Calculated properties

CrPTe in P213; r²SCAN; bulk/shear modulus ratio: 1.36; longitudinal sound velocity: 5.36 km/s; shear-wave speed c$_{s}$: 3.27 km/s; mean sound speed: 3.61 km/s; Debye temp.: 394 K; κ$_{ph}$,min: 0.89 W/(m·K)
C12H12N2O3 in P-1; r²SCAN+rVV10; bulk/shear modulus ratio: 2.45; longitudinal sound velocity: 4.09 km/s; shear-wave speed c$_{s}$: 2.10 km/s; mean sound speed: 2.35 km/s; Debye temp.: 338 K; κ$_{ph}$,min: 1.1 W/(m·K)
LaPdAl$_{2}$ in Cmcm; r²SCAN (remark: metallic, and in good metals electrons carry most of the heat); bulk/shear modulus ratio: 2.89; longitudinal sound velocity: 4.72 km/s; shear-wave speed c$_{s}$: 2.30 km/s; mean sound speed: 2.58 km/s; Debye temp.: 275 K; κ$_{ph}$,min: 0.66 W/(m·K)
DySBr in Pmmn; r²SCAN+rVV10; bulk/shear modulus ratio: 1.48; longitudinal sound velocity: 3.10 km/s; shear-wave speed c$_{s}$: 1.85 km/s; mean sound speed: 2.04 km/s; Debye temp.: 198 K; κ$_{ph}$,min: 0.40 W/(m·K)
orthorhombic lanthanum cuprate; r²SCAN; bulk/shear modulus ratio: 2.09; longitudinal sound velocity: 5.60 km/s; shear-wave speed c$_{s}$: 3.03 km/s; mean sound speed: 3.38 km/s; Debye temp.: 421 K; κ$_{ph}$,min: 1.1 W/(m·K) [measured: longitudinal speed of sound 5.04 km/s (dense ceramic), transverse speed of sound 2.84 km/s (ceramic), Debye temperature 460 K (ceramic, calorimetric, low-temperature specific heat)]
La5MgRe3O16 in P-1; r²SCAN; bulk/shear modulus ratio: 2.24; longitudinal sound velocity: 5.49 km/s; shear-wave speed c$_{s}$: 2.90 km/s; mean sound speed: 3.25 km/s; Debye temp.: 412 K; κ$_{ph}$,min: 1.1 W/(m·K)
TiPd$_{2}$In$_{2}$ in Pmmn; r²SCAN (remark: metallic, and in good metals electrons carry most of the heat); bulk/shear modulus ratio: 3.04; longitudinal sound velocity: 4.44 km/s; shear-wave speed c$_{s}$: 2.12 km/s; mean sound speed: 2.39 km/s; Debye temp.: 266 K; κ$_{ph}$,min: 0.68 W/(m·K)
La12Ni6O25 in C222; r²SCAN+U (remark: metallic, and in good metals electrons carry most of the heat); bulk/shear modulus ratio: 2.20; longitudinal sound velocity: 5.80 km/s; shear-wave speed c$_{s}$: 3.09 km/s; mean sound speed: 3.45 km/s; Debye temp.: 433 K; κ$_{ph}$,min: 1.2 W/(m·K)
SrZnMnF$_{6}$ in P312; r²SCAN+U; bulk/shear modulus ratio: 2.89; longitudinal sound velocity: 5.06 km/s; shear-wave speed c$_{s}$: 2.46 km/s; mean sound speed: 2.76 km/s; Debye temp.: 336 K; κ$_{ph}$,min: 0.92 W/(m·K)
NaTlS$_{2}$ in R$\bar{3}$m; r²SCAN; bulk/shear modulus ratio: 2.26; longitudinal sound velocity: 3.66 km/s; shear-wave speed c$_{s}$: 1.93 km/s; mean sound speed: 2.16 km/s; Debye temp.: 229 K; κ$_{ph}$,min: 0.53 W/(m·K)
Ca6Cu3N5 in P42mc; r²SCAN; bulk/shear modulus ratio: 2.27; longitudinal sound velocity: 5.94 km/s; shear-wave speed c$_{s}$: 3.13 km/s; mean sound speed: 3.50 km/s; Debye temp.: 409 K; κ$_{ph}$,min: 1.0 W/(m·K)
FeZn$_{2}$ in I4$_{1}$/amd; r²SCAN (remark: metallic, and in good metals electrons carry most of the heat); bulk/shear modulus ratio: 2.92; longitudinal sound velocity: 4.76 km/s; shear-wave speed c$_{s}$: 2.31 km/s; mean sound speed: 2.59 km/s; Debye temp.: 329 K; κ$_{ph}$,min: 0.94 W/(m·K)